Computed values

- m-hafnium oxide, Sn_{Hf}-Cu_{i} associate, charge +1, atom: O with 1 Cu at 1.99 Å, 3 Hf at 2.20 to 2.40 Å and 1 Sn at 2.21 Å, 2.0 Å from the defect: r2SCAN ΔSCF (remark: such values missed their lab check) O 1s XPS chemical shift vs. the equivalent site in the defect-free crystal 0.60 eV, O 1s core-level binding energy shift relative to the average over O sites in the perfect crystal 0.84 eV, initial-state contribution to the O 1s core-level shift relative to the same site in the perfect crystal 0.90 eV, final-state contribution to the O 1s core-level shift relative to the same site in the perfect crystal -0.30 eV
- amorphous Ga-Zn oxide (Ga:Zn = 1:5), O atom (neighbours Zn at 1.95 Å (which has 3 O), Zn at 1.97 Å (4 O), Zn at 2.05 Å (4 O), Zn at 2.10 Å (4 O); 2.95 Å from the defect) at an O vacancy holding one H (charge +1; as H on metal; the missing O was bonded to 2 Ga and 1 Zn; nearest metals Ga at 1.9 Å, Ga at 2.0 Å, Zn at 2.6 Å, Zn at 3.0 Å and Zn at 3.4 Å): HSE06 ΔSCF on r2SCAN geometries (remark: not checked against measurements; a learned potential made the glass; without the cell's charged background, about 0.2 eV higher per unit of positive charge) O 1s core-level shift (CLS) from the mean O binding energy in the pristine film 0.28 eV
- Ru(0001) with a quarter monolayer of atomic oxygen adsorbed at hcp hollows in a (2×2) arrangement, O atom (bonded to C and Si) of intact adsorbed (3-aminopropyl)triethoxysilane, coverage 0.57 per nm²: r2SCAN ΔSCF on r2SCAN+rVV10 geometries (remark: not checked against measurements; the hole is probably overscreened in this small cell) core-level O 1s binding-energy shift (relative to O bonded to C and Si in gaseous APTES, after adding the adsorbate-free surface's work function) 0.65 eV, final-state (screening) part of the O 1s shift (relative to O bonded to C and Si in gaseous APTES, after adding the adsorbate-free surface's work function) -1.32 eV
- GaN(10-10) slab with each top Ga terminated by a single NH2 and each top N by a single H, O atom (bonded to N and Ga of the surface; accepting an H bond from N) of reacted atomic O (turned into H2NO (with NH2 from the slab, on Ga)), coverage 1.01 per nm²: PBEsol ΔSCF on r2SCAN+rVV10 geometries (remark: not checked against measurements; other products may be lower) O 1s XPS peak shift in binding energy, referenced to O with 2 bonded H neighbours in H2O vapour -4.07 eV
- amorphous La2O3 on amorphous HfO2, O atom (bonded to 5 La at 2.37 to 2.90 Å; 6.0 Å from the defect's centre; 5.0 Å into the amorphous La2O3 from the other interface) at an O vacancy (charge 0; 3.5 Å into the amorphous La2O3 from the interface) in a stack: r2SCAN ΔSCF on HSE06 geometries (remark: atoms' shifts narrowly missed their lab check; one small model of the interface; includes a wider rearrangement of the stack; atoms move off their sites; the atoms were relaxed in a higher electronic state) ΔE_B(O 1s) relative to the same atom in the defect-free system 0.06 eV
- a-HfO2/a-Al2O3 stack, O atom (bonded to 3 Hf at 2.04 to 2.36 Å; 4.7 Å from the defect's centre; 3.3 Å into the amorphous HfO2 from the other interface) at an O vacancy (charge 0; 4.1 Å into the amorphous HfO2 from the interface) in a stack: HSE06 ΔSCF (remark: atoms' shifts narrowly missed their lab check; one small model of the interface) ΔE_B(O 1s) relative to the same atom in the defect-free system -0.06 eV
- HfO2/SiO2 on Si(001), O atom (bonded to 2 Si at 1.62 Å with an angle of 147°; 3.4 Å from the defect's centre; 2.5 Å into the amorphous SiO2 from the Si/SiO2 interface at the channel's upper face) at a Si dangling bond (backed by two Si and one O) with added NH2 (charge 0; 0.2 Å into the amorphous SiO2 from the Si/SiO2 interface at the channel's upper face) in a stack: r2SCAN ΔSCF on HSE06 geometries (remark: atoms' shifts narrowly missed their lab check; one small model of the interface) ΔE_B(O 1s) relative to the same atom in the defect-free system 0.10 eV
- bare (111)-oriented platinum surface, O atom (in OH; bonded to H, and to 2 Pt of the surface) of the adsorbed product of the step H2O → OH* + H* (H2O dissociates at a bond to H), coverage 0.94 per nm²: r2SCAN ΔSCF on r2SCAN+rVV10 geometries (remark: not checked against measurements; the program warned about the relaxation's electronic state; the product may have lower forms) XPS chemical shift of O 1s vs. O bonded to 2 H in H2O(g) (adsorbate-free surface work function added) -3.74 eV, O 1s binding-energy shift excluding final-state relaxation, with the pre-adsorption surface work function added (reference: O bonded to 2 H in gas-phase H2O) 2.05 eV, final-state (FS) term of the O 1s CLS (ref. O bound to 2 H in H2O gas, adsorbate-free surface WF added) -5.79 eV